{"formula": "aluminum(110)/strontium hafnate (001) stack, coincidence cell 3", "xc": "r²SCAN+rVV10 with HSE06 band edges", "remark": "this method failed a lab check: a barrier's change between two metals on one substrate", "electron barrier height [eV]": 1.68, "hole barrier height [eV]": 4.06}
{"formula": "monolayer PtTe2 on Re(0001)", "xc": "r²SCAN+rVV10 with HSE06 band edges", "remark": "this method failed a lab check: a barrier's change between two contacts, against spectra", "electron barrier height [eV]": 0.891, "hole barrier height [eV]": -0.240}
{"formula": "Au(001) on CuAlO2(01−12) (delafossite structure)", "xc": "r²SCAN+rVV10 with HSE06 band edges", "electron barrier height [eV]": 1.99}
{"formula": "Fm-3m Al(110) on Pmn21 AgCd2GaS4(100)", "xc": "r²SCAN+rVV10 with HSE06 band edges", "remark": "this method failed a lab check: a barrier's change between two metals on one substrate", "electron barrier height [eV]": 0.430, "hole barrier height [eV]": 1.80}
{"formula": "Pm-3m VTc(110) on P42/nmc HfO2(100)", "xc": "r²SCAN+rVV10 with HSE06 band edges", "remark": "this method failed a lab check: a barrier's change between two metals on one substrate", "electron barrier height [eV]": 1.54, "hole barrier height [eV]": 4.76}
{"formula": "monolayer gallium telluride supported on tantalum diselenide", "xc": "r²SCAN+rVV10 with HSE06 band edges", "remark": "this method failed a lab check: a barrier's change between two contacts, against spectra", "electron barrier height [eV]": 1.66, "hole barrier height [eV]": 0.459}
{"formula": "R-3m PtCoO2(0001) on P63/mmc BN(0001)", "xc": "r²SCAN+rVV10 with HSE06 band edges", "remark": "this method failed a lab check: a barrier's change between two metals on one substrate", "electron barrier height [eV]": 2.41, "hole barrier height [eV]": 3.11}
{"formula": "P4/nmm ZrS(001) on Fm-3m CaS(100)", "xc": "r²SCAN+rVV10 with HSE06 band edges", "remark": "this method failed a lab check: a barrier's change between two metals on one substrate", "electron barrier height [eV]": 1.20, "hole barrier height [eV]": 2.20}
{"formula": "P-6m2 MoP(10-11) on P42/mnm TiO2(100)", "xc": "r²SCAN+rVV10 with HSE06 band edges", "remark": "this method failed a lab check: a barrier's change between two metals on one substrate", "electron barrier height [eV]": 0.521, "hole barrier height [eV]": 2.85}
{"formula": "copper dialuminide (101)/ruthenium diantimonide (010) stack", "xc": "r²SCAN+rVV10 with HSE06 band edges", "remark": "this method failed a lab check: a barrier's change between two metals on one substrate", "electron barrier height [eV]": -0.0920, "hole barrier height [eV]": 0.614}
{"formula": "P63/mmc Hf(0001) on 4H SiC(0001)A, fit 2", "xc": "r²SCAN+rVV10 with HSE06 band edges", "remark": "this method failed a lab check: a barrier's change between two metals on one substrate", "electron barrier height [eV]": 1.09, "hole barrier height [eV]": 2.06}
{"formula": "gallium nitride channel with an a-Al₀.₅Si₀.₅O₁.₀₇N₀.₄₆ dielectric", "xc": "r²SCAN with hybrid band edges", "remark": "a learned potential made the glass; this method failed a lab check: barrier for electrons", "band offset CBM(Al₀.₅Si₀.₅O₁.₀₇N₀.₄₆) − CBM(GaN) [eV]": 2.84}
{"formula": "hafnium ditelluride (0001)/rhombohedral alumina(011̄2) stack, coincidence cell 2", "xc": "r²SCAN+rVV10 with HSE06 band edges", "remark": "this method failed a lab check: a barrier's change between two metals on one substrate", "electron barrier height [eV]": 5.06, "hole barrier height [eV]": 3.14}
{"formula": "monolayer zirconium diselenide supported on palladium ditelluride", "xc": "r²SCAN+rVV10 with HSE06 band edges", "remark": "this method failed a lab check: a barrier's change between two contacts, against spectra", "electron barrier height [eV]": 0.263, "hole barrier height [eV]": 0.779}
{"formula": "Pa-3 PdAs2(100) on Imma Zn2SnO4(001) [spinel (100)]", "xc": "r²SCAN+rVV10 with HSE06 band edges", "remark": "this method failed a lab check: a barrier's change between two metals on one substrate", "electron barrier height [eV]": 0.226, "hole barrier height [eV]": 2.59}
{"formula": "iridium(110)/tin dioxide (100) stack", "xc": "r²SCAN+rVV10 with HSE06 band edges", "remark": "this method failed a lab check: a barrier's change between two metals on one substrate", "electron barrier height [eV]": 0.356, "hole barrier height [eV]": 2.50}
{"formula": "tantalum(110) on top of rutile-structured titanium dioxide (101)", "xc": "r²SCAN+rVV10 with HSE06 band edges", "electron barrier height [eV]": 0.416}
{"formula": "Ti3SiC2 on GaP(110)", "xc": "r²SCAN with HSE06 band edges", "remark": "this method failed a lab check: a barrier's change between two contacts on one III–V crystal; this method failed a lab check: a barrier's change between two nitrides or other such compounds on Si or Ge", "electron barrier height [eV]": 0.948, "hole barrier height [eV]": 1.29}
{"formula": "Yb₃Ge₅ on germanium(110)", "xc": "r²SCAN with HSE06 band edges", "remark": "this method failed a lab check: a barrier's change between two nitrides or other such compounds on Si or Ge", "electron barrier height [eV]": 0.549, "hole barrier height [eV]": 0.103}
{"formula": "Pbam Y4C5(110) on Fm-3m BaO(100)", "xc": "r²SCAN+rVV10 with HSE06 band edges", "remark": "this method failed a lab check: a barrier's change between two metals on one substrate", "electron barrier height [eV]": -0.0832, "hole barrier height [eV]": 3.31}
{"formula": "gold(111)/gallium antimonide (111)B stack, coincidence cell 2", "xc": "r²SCAN+rVV10 with HSE06 band edges", "remark": "this method failed a lab check: a barrier's change between two metals on one substrate", "electron barrier height [eV]": 0.613, "hole barrier height [eV]": 0.00168, "measured": "Au on GaSb: Schottky barrier for electrons 0.6 eV (300 K, vacuum cleaved, photoresponse), Schottky barrier for holes 0.1 eV (excess group-V element expected at interface)"}
{"formula": "P4/mmm TiAl(001) on P42/mnm GeO2(110), fit 4", "xc": "r²SCAN+rVV10 with HSE06 band edges", "remark": "this method failed a lab check: a barrier's change between two metals on one substrate", "electron barrier height [eV]": -0.0793, "hole barrier height [eV]": 3.83}
{"formula": "magnesium(0001)/potassium tantalate (110) stack", "xc": "r²SCAN+rVV10 with HSE06 band edges", "remark": "this method failed a lab check: a barrier's change between two metals on one substrate", "electron barrier height [eV]": -0.241, "hole barrier height [eV]": 3.67}
{"formula": "Pd₃B(010)/AlGaN₂(100) [wurtzite (11-20)] stack", "xc": "r²SCAN+rVV10 with HSE06 band edges", "remark": "this method failed a lab check: a barrier's change between two metals on one substrate", "electron barrier height [eV]": 2.34, "hole barrier height [eV]": 2.05}